Q: What does vdW-DF2 give for ordered ScBr$_{2}$I$_{0.5}$Cl$_{0.5}$ (space group Cm)?
A: The volume is 33.6 Å3/atom.

Q: What does PBEsol give for PbCdSe2 (space group R-3m)?
A: The bulk modulus B$_{0}$ is 62 GPa.